Simulation summary

[r2SCAN+rVV10] Sn(NMe2)4 adsorbed on Si0.5Ge0.5(100)-(2×1), with one Cl on each dimer atom, molecularly adsorbed at 0.82 per nm² (remark: the gap nearly closes, so it's sensitive to the cell and method; one random arrangement of the alloy): shortest nonbonded distance from adsorbate N to surface Cl = 3.07 Å
[r2SCAN+rVV10] Ta(NtBu)(NEt2)3 adsorbed on Ge(100)-(2×1), with one Cl on each dimer atom, coverage 0.39 per nm², intact (remark: the gap nearly closes, so it's sensitive to the cell and method): shortest nonbonded distance from adsorbate N to surface Cl = 2.95 Å, largest change in Ta-N bond length on adsorption = 0.039 Å